Computed values

At the harmonic transition-state theory on RPBE//rev-vdW-DF2 level, the reaction of Ru(CH2CHCHCH2)* with O* forming Ru* and CH2CHCHCH2O* on Ru(0001) shows a base-10 logarithm of the per-site forward rate constant in s⁻¹ at 200 °C and unit coverages of -11.1, a base-10 logarithm of the per-site forward rate constant in s⁻¹ at 300 °C and unit coverages of -6.8, a base-10 logarithm of the per-site forward rate constant in s⁻¹ at 400 °C and unit coverages of -3.7 and a log10 of the reverse rate coefficient in s⁻¹ per surface site at 300 °C, for unit coverages of the reacting species of 2.5.
At the harmonic transition-state theory on rev-vdW-DF2 level, the reaction Mo(acac)* + O* → Mo* + CH3C(O)2CHC(CH3)O* on Mo(110) (acac: acetylacetonate) (remark: this method missed its lab check on barriers; only an estimate, as no saddle converged) shows a base-10 logarithm of the per-site forward rate constant in s⁻¹ at 200 °C and unit coverages of -2.0, a base-10 logarithm of the per-site forward rate constant in s⁻¹ at 300 °C and unit coverages of 0.5, a base-10 logarithm of the per-site forward rate constant in s⁻¹ at 400 °C and unit coverages of 2.3 and a log10 of the reverse rate coefficient in s⁻¹ per surface site at 300 °C, for unit coverages of the reacting species of 11.5.